First-principles data

| Crystal | Symmetry | Case | Functional | Result |
|---|---|---|---|---|
| BiSbSeTe<sub>2</sub> | - | sheet | DFT-PBEsol | lattice constant a 4.205 Å; mean distance to the nearest neighbour 2.992 Å; height between the outermost atoms 7.112 Å; mean distance from Te to its 3 nearest neighbours 2.992 Å |
| RuCoSi<sub>2</sub> (ruthenium cobalt silicide) | P2<sub>1</sub>, no. 4 | (1 0 0) facet, 13.8 Å thick film | DFT-PBE | density of states within about 0.2 eV of the Fermi level 0.504 states/eV per atom; spin polarisation near the Fermi level -8.92 %; largest spin moment on one atom 0.655 μB |